DFT results

tetragonal La2Cu3ZnAl4 (P-4m2, #115), neutral Cu antisite on the Al site (site 1 of 3), 30-atom cell, chemical potentials of the pure elements
functional: PET-OMat-S (machine-learned potential)
formation energy: 1.04 eV

rhombohedral La2NiTiO6(11-20) surface (R-3, #148), 5.6 Å thick layer
functional: HSE
remark: not the ground state
⟨dNN⟩: 1.973 Å
z_max − z_min of the slab's atomic positions: 4.946 Å
shortest nearest-neighbor distance: 1.782 Å

tetragonal TaCu2Al (P4mm, #99)
functional: GGA-PBEsol
lowest optical-branch frequency at the BZ center (negative for an imaginary mode): 122.8 cm-1

tetragonal Y2Pt2Pd4B (I4/mmm, #139), neutral Pd monovacancy, 36-atom simulation cell
functional: r²SCAN
density of electronic states g(E) within roughly 0.4 eV on either side of the Fermi level: 0.324 states/eV per atom